First-principles data

| Formula | Case | Functional | Remark | ⁶⁷Zn C_Q [MHz] | Electric field gradient asymmetry parameter |
|---|---|---|---|---|---|
| gallium zinc oxide (amorphous, 1 Ga per 5 Zn) | Zn atom (bonded to 5 O at 1.91 to 2.27 Å), pristine structure from quench run 5 | r²SCAN | such values missed their lab check; a learned potential made the glass | -27.6 | 0.66 |